Calculated properties

Formula	System	Functional	Remark	Result
decomposition of adsorbed SiH4 to adsorbed SiH3 and adsorbed H on silicon-terminated tetragonal WSi2(112) with 7.2 extra silicon atoms preadsorbed per square nanometer	slab cell with a surface area of 1.24 nm²	rev-vdW-DF2	this method missed its lab check on clean surfaces' barriers; the surface itself rearranges; an adsorbed state may be short-lived	reverse activation barrier from the separately adsorbed products 1.53 eV
SiO2(101) (α-cristobalite, 4.9 single silanols/nm²)	reaction O-H* + ZrCp(NMe2)3 → O-Zr(NMe2)3* + CpH (first ligand exchange), A_cell = 1.63 nm²	HSE06-D3(BJ)//r²SCAN+rVV10 with a ωB97M-V cluster correction	not checked against measurements	initial-state adsorption energy ΔE_ads (negative if energetically favourable) -1.10 eV